{"formula": "the reactant complex of the gas-phase protolysis MoH2Cp2 + HCl → MoH2CpCl + CpH", "case": "singlet", "xc": "ωB97X-D3(BJ)", "Mo–C distance (bond broken in the reaction) [Å]": 2.23, "molybdenum-carbon bond order from Mayer analysis for the bond that the reaction breaks": 2.45, "H–Cl distance (bond broken in the reaction) [Å]": 1.32, "hydrogen-chlorine bond order from Mayer analysis for the bond that the reaction breaks": 0.88, "distance between the Mo and Cl atoms that become bonded in the reaction [Å]": 3.91, "Mayer bond order (MBO) of the Mo–Cl bond created during the reaction": 0.04}
{"formula": "reactant complex of the gas-phase ligand exchange Mo(CH2CHCH2)Cp(CO)2 + Al(CH3)3 → Mo(CH2CHCH2)(CH3)(CO)2 + Al(CH3)2Cp", "case": "singlet", "xc": "ωB97X-D3(BJ)", "Mo–C distance (bond broken in the reaction) [Å]": 2.29, "molybdenum-carbon bond order from Mayer analysis for the bond that the reaction breaks": 2.00, "Al–C distance (bond broken in the reaction) [Å]": 1.98, "aluminum-carbon bond order from Mayer analysis for the bond that the reaction breaks": 1.04, "distance between the Mo and C atoms that become bonded in the reaction [Å]": 4.43, "Mayer bond order (MBO) of the Mo–C bond created during the reaction": 0.00}